Calculated properties

Task: estimate the PBEsol result for the Ni_Al defect (14-fold site) in LuMn₄Al₈ (space group C2/m) (1/16 substitution).
Answer: density of states within about 0.4 eV of the Fermi level 0.761 states/eV per atom

Q: What does DD-RSH-CAM give for Rh substituting for Y in YVO4 (space group I41/amd) (1 in 6)?
A: The calculated widest gap near the Fermi level is 4.735 eV, the calculated gap between filled and empty levels is 4.735 eV, the net spin moment of the cell is 4 μB and the largest spin moment on one atom is 3.011 μB.
Experimentally, undoped YVO4 (I41/amd) has an optical gap of 4.0 eV (absorption edge, approximate).

Task: estimate the MS-PBEl result for the V_Cl⁰ defect in Rb₂AgBr₃Cl (space group Amm2) (28-atom simulation cell, with respect to the elemental phases) (remark: doubtful: it includes the strain energy of another functional's geometry).
Answer: formation energy 0.86 eV

Q: What does PBEsol give for Cs substituting for Ba (8-fold site) in Ba4IrO6 (space group R-3c) (1 in 16)?
A: The net spin moment of the cell is 4.997 μB and the largest spin moment on one atom is 0.585 μB.

Task: estimate the PET-OMat-S (machine-learned potential) result for Ti₃VIn₂ (space group Amm2).
Answer: formation energy -0.08 eV/atom

Task: estimate the r2SCAN result for Mn₂IrCo₂CuAl₂ (space group P4̄m2).
Answer: volume 12.7 Å³/atom

Q: What does HSE06 give for a film, in (100) orientation, of TiPt₃ (approximately 8 Å thick) (remark: doubtful: this k-mesh is coarse for a metal)?
A: The work function is 4.75 eV.

Task: estimate the r2SCAN result for the (11-20) surface of In4GaAsSb4 (space group R3m) (9.0 Å film).
Answer: surface energy 0.44 J/m2

Q: What does r2SCAN+rVV10 give for Ta₂W₃Si₁₀ (100) (space group C2/m) (film thickness 12.5 Å)?
A: The calculated band gap is 0.00 eV.

Q: What does PBEsol give for a neutral Ni-on-Pd antisite in ScPdNi4 (space group F-43m) (24-atom cell)?
A: The density of states within about 0.4 eV of the Fermi level is 1.395 states/eV per atom.

Q: What does PET-MAD-S 1.6 (machine-learned potential) give for Mg2YAs2 (space group P-3m1)?
A: The volume is 22.4 Å³/atom.

Q: What does rVV10 give for 1T-titanium disulfide (space group P3̄m1)?
A: The density of states within about 0.4 eV of the Fermi level is 0.245 states/eV per atom.